At the LDA level, a 2D slab of niobium titanium molybdenum sulfide NbTi2Mo2S10 in Cm, no. 8 (layer count 1) shows an electronic DOS in a window of about ±0.2 eV centered on the Fermi energy of 0.527 states/eV per atom.

According to HSE06, a neutral S monovacancy (site 1 of 4) in Cd3S2Te in Cm, no. 8 (36-atom supercell, referenced to the pure elements) has an E_f of 3.08 eV.

According to r2SCAN, a (010)-oriented surface of Ba-Au-Cu compound Ba3Au4Cu2 in C2/m, no. 12 (d_slab = 9.2 Å) has a WF of 2.83 eV.

According to r2SCAN, a (10-10)-oriented surface of Ni-Au-Cu-Sn compound Ni3Au2CuSn6 in P-3m1, no. 164 (d_slab = 7.0 Å) has an electronic DOS in a window of about ±0.2 eV centered on the Fermi energy of 0.550 states/eV per atom.

According to HSE06, a substitutional Li impurity at the Ge site in GeSb2Te4 (GST124) in R3m, no. 160 (1 of 4 replaced) (remark: doubtful: it includes the strain energy of another functional's geometry) has a substitution energy of -1.10 eV.

According to r2SCAN-L, a neutral Se monovacancy in hafnium iron selenide Hf6FeSe2 in P31m, no. 157 (27 atoms/cell) has an electronic DOS in a window of about ±0.4 eV centered on the Fermi energy of 0.793 states/eV per atom.

At the LDA level, the Mo-Ru compound Mo2Ru5 in R-3m, no. 166 shows an electronic DOS in a window of about ±0.2 eV centered on the Fermi energy of 1.169 states/eV per atom.

At the LDA level, HfVS2Se2 in Cm, no. 8 shows an electronic DOS in a window of about ±0.2 eV centered on the Fermi energy of 0.583 states/eV per atom, a spin polarization near the Fermi level of 74.57 % and a largest local spin magnetic moment μ_spin of 1.014 Bohr magnetons.

According to r2SCAN, a neutral In vacancy (site 3 of 5) in In5GaP4Sb2 in P3m1 (36-atom cell, from the pure elements) has an E_f of 1.58 eV.

According to PBEsol, a substitutional Al impurity at the Zn site in Mg-Cu-Zn compound Mg2Cu3Zn in P63/mmc, no. 194 (1 of 6 replaced) has a substitution energy of -0.31 eV.

According to r2SCAN, a substitutional Br impurity at the Se site (3-fold site) in a sheet of As2Se3 (arsenic triselenide) (1 of 27 replaced) has a unit cell dimension a of 3.821 Å, a thickness between the outermost atoms of 6.921 Å, an average bond length at the dopant site (3 nearest neighbors) of 3.021 Å and a relative change in area per atom of 2.528 %.

According to HSE06, Ga2SeTe2(010) in Cc, no. 9 (d_slab = 10.5 Å) has an E_vac − E_CBM of 4.15 eV.

At the SevenNet-l3i5 (machine-learned potential) level, a 2D slab of ordered TiS0.5Te1.5 in Pm, no. 6 (layer count 1) (remark: doubtful: it includes the strain energy of another functional's geometry) shows a heat of formation of -0.88 eV/atom.

According to HSE06, thoreaulite (Ta2SnO6) has a theoretical widest band gap in the vicinity of the Fermi level of 3.125 eV and a theoretical energy of the lowest unoccupied state relative to the highest occupied state of 3.125 eV.

According to r2SCAN, CdIn2SiAs4 in I-42m, no. 121 has an electron effective mass m* of 0.04 m0.

According to PBEsol, a neutral Al-on-Ti antisite defect in titanium aluminum carbide Ti2AlC in R-3m, no. 166 (28 atoms/cell) has an electronic DOS in a window of about ±0.4 eV centered on the Fermi energy of 0.448 states/eV per atom.

According to r2SCAN, a substitutional Al impurity at the Co site in Ca2CoC2N2 in Ibam, no. 72 (1 of 4 replaced) has a unit cell dimension a of 7.298 Å, a unit-cell parameter b of 9.747 Å, a lattice constant c of 5.022 Å, an average bond length at the dopant site (4 nearest neighbors) of 2.001 Å and a volume change per atom of 2.059 %.

At the PBEsol level, a neutral Ag monovacancy in Ag-Au-Cu-Sn compound AgAu3Cu2Sn2 in Pm, no. 6 (32-atom supercell, referenced to the pure elements) shows an E_f of 0.34 eV.

Experiment gives bulk PtGe2 (Pnnm) a band gap of 0 eV (metallic, no gap). At the HSE06 level, a (111)-oriented surface of PtGe2 (platinum digermanide) in Fm-3m, no. 225 (d_slab = 10.4 Å) shows a theoretical band-gap energy of 0.00 eV.

According to HSE06+D3(BJ), Ge substituting for Ga (site 2 of 4) in In4Ga4SeTe7 in Pm (1 in 8) (remark: doubtful: it includes the strain energy of another functional's geometry) has a substitution energy of 1.46 eV.

At the PBEsol level, a substitutional Sn impurity at the Al site (next to 10 Al and 3 Co) in Co-Al compound Co2Al5 in P63/mmc, no. 194 (1 of 20 replaced) shows a substitution energy of 1.03 eV.

At the r2SCAN level, a neutral O monovacancy (1-fold site) in CaNi2P2O8 in R-3, no. 148 (52 atoms/cell) shows a net spin magnetic moment per cell of 0.000 Bohr magnetons and a largest local spin magnetic moment μ_spin of 1.701 Bohr magnetons.

According to HISS, a substitutional Zn impurity at the Al site (next to 4 Co and 4 Ti) in Ti-Ta-Co-Al compound TiTaCo2Al4 in P4mm, no. 99 (doped with 6.25% zinc) has an electronic DOS in a window of about ±0.4 eV centered on the Fermi energy of 0.387 states/eV per atom.

According to r2SCAN+D4, a sheet of 12H-CdI2 in P-3m1 (1 layer) has an IP of 6.67 eV.

According to vdW-DF3-opt2, the (010) surface of La2Co2Ge2N in C2/m (5.9 Å film) has an electronic DOS in a window of about ±0.2 eV centered on the Fermi energy of 0.937 states/eV per atom.

At the SCAN+rVV10 level, the (11-20) surface of ZrPdAg in P63/mmc (9.4 Å film) (remark: doubtful: it includes the strain energy of another functional's geometry) shows a surface energy γ of 1.69 J/m2.

According to mBJ, the barium tin sulfide BaSnS3 in C2/m, no. 12 has a hole eff. mass (directional harmonic avg.) of 1.443 m0 and a median optical transition energy of 6.760 eV.

At the HSE06+D3 level, a 2D slab of rhombohedral arsenic telluride (2 monolayers) shows an IP of 4.95 eV.

According to r2SCAN, a substitutional Al impurity at the Nb site in L10 NbIr (doped with 12.5% aluminum) has a unit cell dimension a of 2.939 Å, a lattice constant c of 3.621 Å, an average bond length at the dopant site (12 nearest neighbors) of 2.802 Å and a volume change per atom of -1.301 %.

According to TASK, the (100) surface of YAgS2 in C2 (10.0 Å film) has an IP of 6.26 eV.

According to r2SCAN, a (11-20)-cut slab of thallium cadmium indium bromide TlCdInBr6 (around 10 Å in thickness) has a theoretical band-gap energy of 3.27 eV.

At the SOGGA level, C14 Be2W shows an electronic DOS in a window of about ±0.4 eV centered on the Fermi energy of 0.246 states/eV per atom.